First-principles data

r2SCAN+rVV10 run on ZrO2 (polar orthorhombic, Pca2_1) with La on 6.25% of cation sites and O-site vacancies of which 1.56% of O sites are compensating and 3.12% uncompensated, zero stress, one Zr30La2O61 SQS supercell, coherent switching path through the t-phase (remark: not checked against measurements; the tetragonal structure is distorted; the reversed state isn't stable) finished: barrier height to the tetragonal (t) phase = 13.1 meV per formula unit